{"formula": "CaTiS3", "sg": "P4mm", "xc": "SevenNet-0 (machine-learned potential)", "remark": "without LO-TO splitting", "highest optical phonon frequency at Γ [cm⁻¹]": 480}
{"formula": "Sn2Sb2Se5", "sg": "Cm, #8", "case": "uniaxially strained by -3% along [100]", "xc": "PBE", "calculated VBM–CBM gap [eV]": 0.00}